Calculated properties

C$_{2}$HfNb [No. 123]
functional: PET-MAD-S 1.6 (machine-learned potential)
B$_{0}$: 251 GPa